According to HSE, a C-for-N substitution in h-boron nitride in P6_3/mmc (at the measured lattice, charge 0, spin 1/2, about D3h symmetry, nucleus: B with 3 N at 1.45 Å, 3.32 Å from the atom with the most spin, mean of 2 alike) (remark: in a test radical the isotropic part was over 25% off the all-electron value) has an isotropic ¹¹B hyperfine coupling a of 0.30 MHz and an axial ¹¹B hyperfine coupling b (A∥ = a + 2b) of 0.57 MHz.

According to r2SCAN on HSE06 geometries, a complex of a B-for-C substitution and the C self-interstitial in 4H-carborundum (4H polytype, charge 0, spin 1/2, on the quasi-cubic site of C, about Cs symmetry, nucleus: B with 1 C at 1.39 Å and 2 Si at 1.87 to 1.90 Å, part of the defect, 1.39 Å from the atom with the most spin) (remark: this charge is never the stable one; in a test radical the isotropic part was over 25% off the all-electron value) has an isotropic ¹¹B hyperfine coupling a of -13.3 MHz and an axial ¹¹B hyperfine coupling b (A∥ = a + 2b) of 7.08 MHz.